{"compound": "clean Ir(111)", "system": "surface Ir atom (bonded to 9 Ir, and to N of the adsorbate; 0.1 Å above the adsorbate-free surface's top heavy atom; one of 2 alike) beside intact adsorbed Al(NMe2)3, θ = 0.98 nm⁻²", "method": "r2SCAN+rVV10", "d_min(Ir–Ir) [Å]": 2.69, "length of the longest iridium–iridium bond [Å]": 2.82, "surface–adsorbate Ir–N bond length [Å]": 2.17}